Simulation summary

r2SCAN on r2SCAN+rVV10 geometries gives a surface Hf atom (bonded to 6 O, and to C of the adsorbate; 1.4 Å below the adsorbate-free surface's top heavy atom) beside intact adsorbed acetylacetone (enol) on bare m-HfO2(-111) surface (coverage 0.76 per nm²) (remark: at best metastable, as a reacted form is lower) a Bader charge on Hf in the ground state of 2.60 e and an atoms-in-molecules (AIM) charge on Hf with the core vacancy present and its charge counted of 2.69 e.